r²SCAN+rVV10//rev-vdW-DF2 gives the reaction Hf(N(CH3)2)3* → Hf(N(CH3)2)2* + N(CH3)2* on Si-terminated HfSi(210) (axes b < c < a) (remark: the same calculation in rev-vdW-DF2 missed its lab check; the saddle has no imaginary mode on a rigid slab) a transition-state energy relative to the adsorbed reactant of 1.57 eV.
RPBE on rescaled PBEsol geometries predicts that a free-standing 0.68 nm thick (111) film of Pt in Fm-3m (slab of 3 atomic layers, ordered N adlayer (7.5 atoms/nm²) on the top surface) (remark: not checked against measurements) has a [E(slab + n N) − E(slab) − (n/2) E(N2)]/n without ZPE of 0.95 eV.
r²SCAN gives the (Ge_Al + Ge_Al) complex in wurtzite AlN (q = 0) (remark: such values missed their lab check) a N 1s binding energy shift relative to defect-free bulk in the initial-state approximation (single atom 1.7 Å from the defect centre) of -0.49 eV, a N 1s binding energy shift relative to defect-free bulk in the initial-state approximation (single atom 2.3 Å from the defect centre) of 0.15 eV, an initial-state N 1s BE shift vs. the perfect crystal (avg. of 2 atoms, 2.4 Å from defect center) of 1.04 eV, an initial-state N 1s BE shift vs. the perfect crystal (avg. of 2 atoms, 3.2 Å from defect center) of 0.10 eV, a N 1s binding energy shift relative to defect-free bulk in the initial-state approximation (single atom 3.3 Å from the defect centre) of 0.29 eV and an initial-state N 1s BE shift vs. the perfect crystal (avg. of 2 atoms, 4.0 Å from defect center) of -0.52 eV.
HSE gives a Ga dangling bond (backed by three N) with added F near the interface of Si3N4 on the polar faces of GaN (0.6 Å into the GaN from interface 1, the Ga face, (0001), of GaN against Si3N4) (remark: one site in one model; the passivant also bonds to other atoms; this method missed its lab check) an A_iso(14N) of the atom with the highest spin population, q = +1 of 27.3 MHz.
DD-RSH-CAM predicts that interstitial Co in 2H-MoSe2 in P63/mmc (remark: a lower state may be missing; less sure for a partly filled d or f shell; a charge may not be stable; this method missed its lab check) has a donor level (0/+1) above Ev of 1.15 eV, a donor level (0/+1) below Ec of 0.24 eV, an acceptor level (-1/0) above Ev of 1.22 eV and an acceptor level (-1/0) below Ec of 0.16 eV.
PBE0-D3(BJ)//ωB97X-D3(BJ) predicts that the gas-phase dissociative ionization e⁻ + LaH(OiPr)2 → La(OiPr)2⁺ + H + 2 e⁻ (remark: not checked against measurements) has a reaction threshold energy from thermochemistry at 0 K of 7.36 eV.
PBEsol on rescaled r²SCAN geometries predicts that a free-standing 0.59 nm diameter [0001] nanowire of Ni2Al3 in P-3m1 (Al6Ni4 per period, 10 atoms in total) has a broadened density of states at the Fermi level (EF in the band gap) of 0.323 states/(eV atom).
DD-PBE0 on HSE06 geometries predicts that the (As_Ga + v_Ga) complex in ZB GaAs (charge -2, spin 1/2, about Cs symmetry, nucleus: As with 3 Ga at 2.43 to 2.44 Å, 7.84 Å from the atom with the most spin) (remark: the isotropic part lacks core polarization) has an isotropic part of the ⁷⁵As hyperfine interaction of 92.9 MHz and a ⁷⁵As anisotropic hyperfine constant b (A∥ = a + 2b) of 5.13 MHz.